Simulation summary

At the CCSD(T)//ωB97X-D3(BJ) level, the gas-phase insertion B(CH3)3 + GeH2 → CH3B(CH3)GeH2CH3 (remark: the same calculation in ωB97M-V missed its lab check on activation energies; its basis overbinds saddles with such heavy atoms, so the barrier is probably too low) shows an enthalpy of the singlet transition state for step 2 of 2 relative to the separated reactants at 298 K of -61.4 kJ/mol.

At the DD-RSH-CAM level, P at the Se position in ordered Mg$_{0.125}$Zn$_{0.875}$Se (F$\bar{4}$3m, no. 216) (an ordered alloy, on the 16e site with 3 Zn + 1 Mg neighbours at a mean 2.47 Å) (remark: a lower state may be missing; this method missed its lab check on levels) shows an emission FWHM at 300 K for electron capture in charge state 0 of 0.40 eV.

According to r²SCAN+rVV10//rev-vdW-DF2, SiH$_3$Cl* dissociation into SiH$_2$Cl* and H* on Si-terminated TaSi$_2$(10$\bar{1}$2) with 7.9 preadsorbed Br atoms per nm² (1.53 nm² cell) (remark: not checked against measurements; the surface itself rearranges; an adsorbed state may be short-lived; the layer rearranges into a higher form than its reference, and a lower one may exist; the layer has a lower arrangement that the search missed; may include a further rebuilding of the surface) has an energy of reaction with all species adsorbed separately of 0.10 eV.

According to HSE06 on r²SCAN geometries, an O atom (bonded to 3 In; 3.76 Å from the defect) at an O vacancy (charge +2; the missing O was bonded to 3 In; nearest metals In at 2.4 Å, In at 2.5 Å, Zn at 2.8 Å, In at 3.2 Å and In at 3.4 Å) in a-In-Zn-O (cation ratio In:Zn = 2:1) (remark: such values missed their lab check; a learned potential made the glass) has a ¹⁷O quadrupolar coupling constant C_Q of 4.58 MHz.

At the r²SCAN level, a Ga atom (bonded to 4 O; to 5 O without the defect; 3.56 Å from the defect) at interstitial H (charge -1; as a hydroxyl; nearest metals Ga at 2.4 Å, Ga at 2.4 Å, Ga at 2.9 Å, Ga at 3.3 Å and Ga at 3.4 Å) in glassy Ga$_2$O$_3$ (remark: not checked against measurements; a learned potential made the glass; metals trap two of the electrons; includes a lasting rearrangement of the glass; without the cell's charged background, about 0.2 eV higher per unit of positive charge; with the core hole its sign may differ) shows an initial-state gallium 1s core-electron binding energy minus its mean value in the film without defects of 0.65 eV and a defect-induced initial-state shift in the Ga 1s binding energy of the same atom of 0.28 eV.

At the r²SCAN+rVV10 level, an orthorhombic (Pca2_1) Hf$_{0.5}$Zr$_{0.5}$O$_2$(001) ferroelectric capacitor with N-terminated TiN(111) electrodes at zero bias (8 cation planes thick, ordered alloy, rock-salt TiN strained to fit the film, abrupt single-domain model, polarization counted from cubic fluorite, with 1 O removed for each outermost cation at its top interface, polarized toward the top interface, planes counted from the interface that the polarization points away from) (remark: not checked against measurements; an electrode reconstructed) shows a mean cation Bader charge q$_{Bader}$ in cation plane 7 of 2.66 e and a mean cation Bader charge q$_{Bader}$ in cation plane 8 of 2.41 e.

According to PBE0-D3(BJ)/SMD//B3LYP-D4, Ti–O bond cleavage in Ti(OH)$_3$-OTi(OH)$_3$ (a cluster model of TiO$_2$) by OH⁻ in aqueous solution (1 further explicit water, etchant at 1 mol/L, hydrolysis) (remark: this method missed its lab check; the metal has fewer neighbors than in many solids, so may react far more easily than its film; the metal may hold too few waters; with so few waters the barrier may be far off; ωB97M-V's barriers on metals are below measured ones; forms with a further bridge, which can be much lower, were left out) has a Gibbs free energy of activation ΔG‡ at 25 °C for the greatest climb from the reactants or any previously reached minimum of 33.2 kJ/mol and a log10 of the reaction rate per bond in 1/s from the Eyring equation at 25 °C with 1 M etchant of 7.0.

At the RPBE-D3//r²SCAN+rVV10 level, GaN(0001) with OH on three of every four top Ga atoms and H$_2$O on the fourth, with adsorbed SF$_6$ (coverage 0.95 per nm², intact) (remark: not checked against measurements; the slab has an unscreened polarization field; the surface is metastable, as it has a lower form) shows an adsorption energy, defined as E(adsorbate/surface) − E(surface) − E(free adsorbate) of -0.17 eV.

According to detailed balance with unit sticking on rev-vdW-DF2, HfI$_3$ adsorbed on the Hf/N-terminated HfN(100) surface (remark: this method missed its lab check on binding energies) has a log10 of the desorption rate constant in s⁻¹ at 200 °C of -29.8, a log10 of the desorption rate constant in s⁻¹ at 300 °C of -21.5 and a log10 of the desorption rate constant in s⁻¹ at 400 °C of -15.6.

At the PBEsol on r²SCAN geometries level, Mg at the Zr position in zirconium disilicide (Cmcm, no. 63) (rich limits set by the pure elements or spontaneous vacancies, ignoring other compounds) (remark: not checked against measurements) shows a solution energy of Mg under Zr-rich conditions, relative to bulk Mg of 2.91 eV and a solution energy of Mg under Si-rich conditions, relative to bulk Mg of 0.63 eV.

At the DD-r²SCAN level, C on Si's site next to Zr on Si's site in α-quartz SiO2 (P3221) (in its lowest form at each charge) (remark: not checked against measurements) shows a donor level (1+/0) above E$_v$ of 3.01 eV, a pressure coefficient of ε(+1/0) − E$_V$ of -126 meV/GPa and a pressure coefficient of E$_C$ − ε(+1/0) of 255 meV/GPa.

At the r²SCAN molecular dynamics level, the recoil ejection of O from the surface of initially clean Al(111) with 10.9 O atoms added per nm² (kick along the outward normal to the O atom, which has 3 O-Al bonds to the surface and lies 0.02 Å below the highest atom, 0.83 nm² cell at 0 K, one trajectory after a recoil of 10.81 eV) shows a force on oxygen directed back towards the surface at 57.97 fs of 0.52 eV/Å and a force on oxygen directed back towards the surface at 73.2 fs of 0.34 eV/Å.

At the RPBE-D3//r²SCAN+rVV10 level, MeOH adsorbed on bare 4H-SiC(11-20) (coverage 0.93 per nm², intact) (remark: the same calculation in r2SCAN+rVV10 missed its lab check; at best metastable, as a reacted form is lower in r2SCAN+rVV10) shows an adsorption energy, defined as E(adsorbate/surface) − E(surface) − E(free adsorbate) of -1.51 eV.

At the GGA-PBEsol level, monoclinic (P21/c) Hf0.5Zr0.5O2 with Si on 6.25% of the cation sites and Ce on 6.25% of the cation sites (stress-free, one quasi-random Hf14Zr14Si2Ce2O64 cell) (remark: not checked against measurements) shows an average ion-clamped dielectric constant ε$_∞$ of 5.15.

At the DLPNO-CCSD(T)/CBS//B3LYP-D4 plus ωB97M-V/SMD solvation level, cleavage of Si-C in SiF$_3$-CH$_2$SiH$_3$ by 2 HF (aq), cluster model of SiC or SiCO (3 further explicit waters, etchant at 1 mol/L, its parts already together, associative path) (remark: this method missed its lab check) shows a Gibbs free energy of activation ΔG‡ at 25 °C for the greatest climb from the reactants or any previously reached minimum of 153.0 kJ/mol and a per-bond log10 TST rate (rate in s⁻¹) for 1 M preassociated etchant at T = 25 °C of -14.0.

According to HSE06 ΔSCF on r²SCAN+rVV10 geometries, a C atom (in C2H6HfN; bonded to 3 H and N; one of 2 alike) of the adsorbed product of the step O-H* + (O)2Hf(NMe2)2* → (O)3Hf(NMe2)* + HNMe2 (earlier: Hf(NMe2)4 binds at O-H and loses NMe2 as HNMe2, then the grafted group loses NMe2 as HNMe2 to another O-H) on hydroxylated monoclinic HfO2(001), with 7.6 bridging OH per nm² (coverage 0.95 per nm²) (remark: not checked against measurements; the product may have lower forms) has a core-level C 1s binding-energy shift relative to C bonded to 3 H and N in gaseous Hf(NMe2)4, a mean over 8 such atoms of -0.71 eV.

At the r²SCAN level, a Zn atom (bonded to 4 O; to 6 O without the defect; 2.51 Å from the defect) at an O vacancy (charge +2; the missing O was bonded to 2 Ga and 2 Zn; nearest metals Ga at 2.2 Å, Ga at 2.4 Å, Zn at 2.5 Å, Zn at 2.8 Å and Ga at 3.4 Å) in amorphous Ga-Zn oxide (Ga:Zn = 5:1) (remark: not checked against measurements; a learned potential made the glass; without the cell's charged background, about 0.2 eV higher per unit of positive charge; with the core hole its sign may differ) shows an initial-state zinc 1s core-electron binding energy minus its mean value in the film without defects of 1.18 eV and a defect-induced initial-state shift in the Zn 1s binding energy of the same atom of 1.10 eV.

According to r²SCAN, an O atom (bonded to 4 Zn; 2.70 Å from the defect) at interstitial H (charge +1; as a hydroxyl; nearest metals Zn at 2.4 Å, Zn at 2.5 Å, Zn at 2.7 Å, In at 2.8 Å and Zn at 3.0 Å) in amorphous In-Zn oxide (In:Zn = 1:3) (remark: such values missed their lab check; a learned potential made the glass; the sign means little, as η is near 1) has a ¹⁷O quadrupolar coupling constant C_Q of -1.42 MHz and an asymmetry parameter η of the electric field gradient tensor of 1.

According to r²SCAN-D4//ωB97X-D3(BJ), the gas-phase ion-pair formation e⁻ + Al(OH)(Me-amd)2 → Al(OH)(Me-amd)⁺ + Me-amd⁻ + e⁻ (Me-amd: N,N'-dimethylacetamidinato) (remark: not checked against measurements) has a reaction threshold energy from thermochemistry at 0 K of 8.19 eV.

According to RPBE at r²SCAN's lattice, the vacancy–Si complex ($\mathrm{V_{La}}$–$\mathrm{Si_{Al}}$) in rhombohedral lanthanum aluminate (charge -2, C1 symmetry, atom: the defect's Si, with 6 O as neighbours) has an Einstein wavenumber ν̃_E in the stiffest direction with the remaining atoms held fixed of 481 cm-1.

At the HSE level, C on O's site with added H near the interface of amorphous SiO2 on β-Ga2O3(-201) (3.2 Å into the β-Ga2O3 from interface 1) (remark: one site in one model; not checked against measurements) shows a hydrogen binding energy (positive when bound, relative to the free atom) for a charge-conserving reaction at q = +1 of 3.62 eV and a hydrogen binding energy (positive when bound, relative to the free atom) for a charge-conserving reaction at q = 0 of 3.20 eV.

According to GGA-PBEsol, a single Sb adatom on the Cu(110) surface (remark: the same calculation in r2SCAN+rVV10 missed its lab check on barriers) has an adatom migration barrier for hopping in the most favourable direction of 0.337 eV, a second-lowest directional hopping barrier for surface diffusion of 1.536 eV and an activation energy for adatom exchange with a surface atom of 0.518 eV.

According to LAK on r²SCAN geometries, a Ga atom (bonded to 4 O; 2.63 Å from the defect) at interstitial H (charge -1; as H on metal; nearest metals Ga at 1.5 Å, Ga at 2.2 Å, Ga at 2.6 Å, Ga at 3.2 Å and Ga at 3.3 Å) in a-In-Ga-O (cation ratio In:Ga = 1:5) (remark: such values missed their lab check; a learned potential made the glass; usually not the lowest form at this charge) has a C_Q(⁷¹Ga) of 28.1 MHz.

At the HSE level, Li at the Hf position in 1T-hafnium disulfide shows a transition level (1−/3−) above E$_v$ of 0.85 eV and a transition level (1−/3−) below E$_c$ of 1.02 eV.